| compound | case | functional | remark | share of the named motion in the band [%] |
|---|---|---|---|---|
| Si(110) with adsorbed H covering the rest of the surface | band of the Si-Si stretch of SiH3 bonded to Si (mixed with the motion of the slab's own bonds; one mode per cell) at the reacting site before the step SiH3* → SiH* + H2(g) (at two bonded surface atoms (Si-SiH3 and Si-H)), cell area 1.3 nm² | r2SCAN+rVV10 | less sure, as it couples to atoms that were held | 72 |
| α-cristobalite SiO2(101) with 4.9 single silanols per nm² | band of the bend of OH bonded to Si (mixed with the motion of the slab's own bonds; the 3rd highest in wavenumber of 3 such; one mode per cell) at the reacting site after the step O-H* + HfCp(NMe2)3 → O-Hf(C5H5)(NMe2)2* + HNMe2, 1.6 nm² cell | r2SCAN+rVV10 | the product may have lower forms | 60 |